Simulation summary

| Formula | Symmetry | Method | Remark | ΔH_mix from the R3̄m end members Ga and Al [meV/atom] |
|---|---|---|---|---|
| AlGa₁₁ | No. 8 | r²SCAN | doubtful: the cell and its end members may not have kept one structure | -2.810 |
| AlGa | Cm | GGA-PBEsol | doubtful: two programs disagree under PBEsol | -35.14 |